DFT results

[r²SCAN] monoclinic Nb8BC3 (space group C2/m): average bond length from C to its 6 closest atoms = 2.201 angstrom, average bond length from B to its 6 closest atoms = 2.244 angstrom